formula  symmetry  case  method  shortest distance from Mo to the nearest Mo [Å]  shortest distance from Mo to the nearest Al [Å]  shortest distance from Al to the nearest Al [Å]
monoclinic Al8Mo3  C2/m  randomly distributed substitutional Mo on Al sites, c = 6.1/100 per lattice site, or 8% relative to Al sites only  GGA-PBEsol  2.46  2.52  2.61